First-principles data

[Boltzmann equation in PET-MAD, on a structure that the potential relaxed and DFT didn't] Ga4SnTe9 [P4], temperature: 300: wave-like tunneling fraction of κ_L at 300 K from the Boltzmann transport equation with a machine learning potential = 4.40 %, Γ_4ph/Γ_total of heat-carrying modes (300 K, BTE, ML potential) = 8.8 %, cutoff MFP giving half of the total lattice thermal conductivity at 300 K by the BTE with a machine-learned force field = 43.4 nm, aa component of the lattice thermal conductivity tensor at 300 K (phonon Boltzmann equation, ML interatomic potential) = 1.32 W/m·K, bb component of the lattice thermal conductivity tensor at 300 K (BTE with MLIP force constants) = 1.32 W/m·K, κ_L along c at 300 K (MLIP-BTE) = 2.21 W/m·K
[Boltzmann equation in PET-OMat, on a structure that the potential relaxed and DFT didn't] CeThPO2 [P3m1], temperature: 300: wave-like tunneling fraction of κ_L at 300 K from the Boltzmann transport equation with a machine learning potential = 1.55 %, Γ_4ph/Γ_total of heat-carrying modes (300 K, BTE, ML potential) = 3.5 %, cutoff MFP giving half of the total lattice thermal conductivity at 300 K by the BTE with a machine-learned force field = 50.3 nm, aa component of the lattice thermal conductivity tensor at 300 K (phonon Boltzmann equation, ML interatomic potential) = 6.75 W/m·K, bb component of the lattice thermal conductivity tensor at 300 K (BTE with MLIP force constants) = 6.75 W/m·K, κ_L along c at 300 K (MLIP-BTE) = 5.95 W/m·K
[Boltzmann equation in PET-OMat, on a structure that the potential relaxed and DFT didn't] SrFe2O4 [P21], temperature: 300: wave-like tunneling fraction of κ_L at 300 K from the Boltzmann transport equation with a machine learning potential = 33.74 %, Γ_4ph/Γ_total of heat-carrying modes (300 K, BTE, ML potential) = 11.3 %, cutoff MFP giving half of the total lattice thermal conductivity at 300 K by the BTE with a machine-learned force field = 12.7 nm, aa component of the lattice thermal conductivity tensor at 300 K (phonon Boltzmann equation, ML interatomic potential) = 1.39 W/m·K, bb component of the lattice thermal conductivity tensor at 300 K (BTE with MLIP force constants) = 1.14 W/m·K, κ_L along c at 300 K (MLIP-BTE) = 1.46 W/m·K
[Boltzmann equation in PET-MAD, on a structure that the potential relaxed and DFT didn't] ZnGeN2 (zinc germanium nitride) [Pmc21], temperature: 300: wave-like tunneling fraction of κ_L at 300 K from the Boltzmann transport equation with a machine learning potential = 0.16 %, Γ_4ph/Γ_total of heat-carrying modes (300 K, BTE, ML potential) = 3.7 %, cutoff MFP giving half of the total lattice thermal conductivity at 300 K by the BTE with a machine-learned force field = 447.2 nm, aa component of the lattice thermal conductivity tensor at 300 K (phonon Boltzmann equation, ML interatomic potential) = 83.32 W/m·K, bb component of the lattice thermal conductivity tensor at 300 K (BTE with MLIP force constants) = 66.94 W/m·K, κ_L along c at 300 K (MLIP-BTE) = 76.30 W/m·K
[Boltzmann equation in PET-MAD, on a structure that the potential relaxed and DFT didn't] ZnBe2Te3 [P3m1], temperature: 300: wave-like tunneling fraction of κ_L at 300 K from the Boltzmann transport equation with a machine learning potential = 0.30 %, Γ_4ph/Γ_total of heat-carrying modes (300 K, BTE, ML potential) = 10.4 %, cutoff MFP giving half of the total lattice thermal conductivity at 300 K by the BTE with a machine-learned force field = 202.5 nm, aa component of the lattice thermal conductivity tensor at 300 K (phonon Boltzmann equation, ML interatomic potential) = 26.91 W/m·K, bb component of the lattice thermal conductivity tensor at 300 K (BTE with MLIP force constants) = 26.91 W/m·K, κ_L along c at 300 K (MLIP-BTE) = 19.72 W/m·K
[Boltzmann equation in PET-OMat, on a structure that the potential relaxed and DFT didn't] CsFe11O17 [P63/mmc], temperature: 300: wave-like tunneling fraction of κ_L at 300 K from the Boltzmann transport equation with a machine learning potential = 14.15 %, Γ_4ph/Γ_total of heat-carrying modes (300 K, BTE, ML potential) = 6.3 %, cutoff MFP giving half of the total lattice thermal conductivity at 300 K by the BTE with a machine-learned force field = 19.1 nm, aa component of the lattice thermal conductivity tensor at 300 K (phonon Boltzmann equation, ML interatomic potential) = 3.20 W/m·K, bb component of the lattice thermal conductivity tensor at 300 K (BTE with MLIP force constants) = 3.20 W/m·K, κ_L along c at 300 K (MLIP-BTE) = 2.85 W/m·K
[Boltzmann equation in PET-MAD, on a structure that the potential relaxed and DFT didn't] Sc2PdPtBiSb [I212121], temperature: 300, grain: 50: wave-like tunneling fraction of κ_L at 300 K from the Boltzmann transport equation with a machine learning potential = 0.84 %, Γ_4ph/Γ_total of heat-carrying modes (300 K, BTE, ML potential) = 5.2 %, cutoff MFP giving half of the total lattice thermal conductivity at 300 K by the BTE with a machine-learned force field = 140.7 nm, aa component of the lattice thermal conductivity tensor at 300 K (phonon Boltzmann equation, ML interatomic potential) = 8.93 W/m·K, bb component of the lattice thermal conductivity tensor at 300 K (BTE with MLIP force constants) = 8.47 W/m·K, κ_L along c at 300 K (MLIP-BTE) = 7.60 W/m·K
[Boltzmann equation in PET-MAD, on a structure that the potential relaxed and DFT didn't] CdAs2O6 (cadmium metaarsenate) [P-31m], temperature: 300: wave-like tunneling fraction of κ_L at 300 K from the Boltzmann transport equation with a machine learning potential = 3.16 %, Γ_4ph/Γ_total of heat-carrying modes (300 K, BTE, ML potential) = 5.9 %, cutoff MFP giving half of the total lattice thermal conductivity at 300 K by the BTE with a machine-learned force field = 27.6 nm, aa component of the lattice thermal conductivity tensor at 300 K (phonon Boltzmann equation, ML interatomic potential) = 14.50 W/m·K, bb component of the lattice thermal conductivity tensor at 300 K (BTE with MLIP force constants) = 14.50 W/m·K, κ_L along c at 300 K (MLIP-BTE) = 7.19 W/m·K
[Boltzmann equation in PET-OMat, on a structure that the potential relaxed and DFT didn't] LiFeO2 [R-3m], temperature: 300: wave-like tunneling fraction of κ_L at 300 K from the Boltzmann transport equation with a machine learning potential = 5.93 %, Γ_4ph/Γ_total of heat-carrying modes (300 K, BTE, ML potential) = 15.6 %, cutoff MFP giving half of the total lattice thermal conductivity at 300 K by the BTE with a machine-learned force field = 10.9 nm, aa component of the lattice thermal conductivity tensor at 300 K (phonon Boltzmann equation, ML interatomic potential) = 8.23 W/m·K, bb component of the lattice thermal conductivity tensor at 300 K (BTE with MLIP force constants) = 8.23 W/m·K, κ_L along c at 300 K (MLIP-BTE) = 3.63 W/m·K
[Boltzmann equation in PET-MAD, on a structure that the potential relaxed and DFT didn't] Sr2Mg10Si3As4 [P-3m1], temperature: 300: wave-like tunneling fraction of κ_L at 300 K from the Boltzmann transport equation with a machine learning potential = 5.60 %, Γ_4ph/Γ_total of heat-carrying modes (300 K, BTE, ML potential) = 6.7 %, cutoff MFP giving half of the total lattice thermal conductivity at 300 K by the BTE with a machine-learned force field = 26.8 nm, aa component of the lattice thermal conductivity tensor at 300 K (phonon Boltzmann equation, ML interatomic potential) = 5.33 W/m·K, bb component of the lattice thermal conductivity tensor at 300 K (BTE with MLIP force constants) = 5.33 W/m·K, κ_L along c at 300 K (MLIP-BTE) = 2.99 W/m·K
[Boltzmann equation in PET-MAD, on a structure that the potential relaxed and DFT didn't] Be2SiO4 (beryllium silicate) [R-3], temperature: 300, grain: 20: wave-like tunneling fraction of κ_L at 300 K from the Boltzmann transport equation with a machine learning potential = 1.50 %, Γ_4ph/Γ_total of heat-carrying modes (300 K, BTE, ML potential) = 2.5 %, cutoff MFP giving half of the total lattice thermal conductivity at 300 K by the BTE with a machine-learned force field = 180.5 nm, aa component of the lattice thermal conductivity tensor at 300 K (phonon Boltzmann equation, ML interatomic potential) = 49.53 W/m·K, bb component of the lattice thermal conductivity tensor at 300 K (BTE with MLIP force constants) = 49.53 W/m·K, κ_L along c at 300 K (MLIP-BTE) = 81.02 W/m·K
[Boltzmann equation in PET-MAD, on a structure that the potential relaxed and DFT didn't] GeTe2 (germanium ditelluride) [I-42d], temperature: 300: wave-like tunneling fraction of κ_L at 300 K from the Boltzmann transport equation with a machine learning potential = 30.49 %, Γ_4ph/Γ_total of heat-carrying modes (300 K, BTE, ML potential) = 26.6 %, cutoff MFP giving half of the total lattice thermal conductivity at 300 K by the BTE with a machine-learned force field = 11.0 nm, aa component of the lattice thermal conductivity tensor at 300 K (phonon Boltzmann equation, ML interatomic potential) = 0.16 W/m·K, bb component of the lattice thermal conductivity tensor at 300 K (BTE with MLIP force constants) = 0.16 W/m·K, κ_L along c at 300 K (MLIP-BTE) = 0.20 W/m·K
[Boltzmann equation in PET-MAD, on a structure that the potential relaxed and DFT didn't] Ba2CaBi2 [Cmc21], temperature: 300: wave-like tunneling fraction of κ_L at 300 K from the Boltzmann transport equation with a machine learning potential = 6.43 %, Γ_4ph/Γ_total of heat-carrying modes (300 K, BTE, ML potential) = 9.3 %, cutoff MFP giving half of the total lattice thermal conductivity at 300 K by the BTE with a machine-learned force field = 19.1 nm, aa component of the lattice thermal conductivity tensor at 300 K (phonon Boltzmann equation, ML interatomic potential) = 1.26 W/m·K, bb component of the lattice thermal conductivity tensor at 300 K (BTE with MLIP force constants) = 0.84 W/m·K, κ_L along c at 300 K (MLIP-BTE) = 0.93 W/m·K
[Boltzmann equation in PET-MAD, on a structure that the potential relaxed and DFT didn't] LuCuO3 [Pnma], temperature: 300: wave-like tunneling fraction of κ_L at 300 K from the Boltzmann transport equation with a machine learning potential = 3.21 %, Γ_4ph/Γ_total of heat-carrying modes (300 K, BTE, ML potential) = 4.6 %, cutoff MFP giving half of the total lattice thermal conductivity at 300 K by the BTE with a machine-learned force field = 24.1 nm, aa component of the lattice thermal conductivity tensor at 300 K (phonon Boltzmann equation, ML interatomic potential) = 4.92 W/m·K, bb component of the lattice thermal conductivity tensor at 300 K (BTE with MLIP force constants) = 10.04 W/m·K, κ_L along c at 300 K (MLIP-BTE) = 9.34 W/m·K
[Boltzmann equation in PET-MAD, on a structure that the potential relaxed and DFT didn't] Mg3SnAs2Se2 [P-4m2], temperature: 300: wave-like tunneling fraction of κ_L at 300 K from the Boltzmann transport equation with a machine learning potential = 0.37 %, Γ_4ph/Γ_total of heat-carrying modes (300 K, BTE, ML potential) = 11.4 %, cutoff MFP giving half of the total lattice thermal conductivity at 300 K by the BTE with a machine-learned force field = 91.8 nm, aa component of the lattice thermal conductivity tensor at 300 K (phonon Boltzmann equation, ML interatomic potential) = 17.32 W/m·K, bb component of the lattice thermal conductivity tensor at 300 K (BTE with MLIP force constants) = 17.32 W/m·K, κ_L along c at 300 K (MLIP-BTE) = 9.86 W/m·K
[Boltzmann equation in PET-MAD, on a structure that the potential relaxed and DFT didn't] CdGa6Te10 [R32], temperature: 300: wave-like tunneling fraction of κ_L at 300 K from the Boltzmann transport equation with a machine learning potential = 9.72 %, Γ_4ph/Γ_total of heat-carrying modes (300 K, BTE, ML potential) = 13.2 %, cutoff MFP giving half of the total lattice thermal conductivity at 300 K by the BTE with a machine-learned force field = 84.2 nm, aa component of the lattice thermal conductivity tensor at 300 K (phonon Boltzmann equation, ML interatomic potential) = 0.73 W/m·K, bb component of the lattice thermal conductivity tensor at 300 K (BTE with MLIP force constants) = 0.73 W/m·K, κ_L along c at 300 K (MLIP-BTE) = 1.12 W/m·K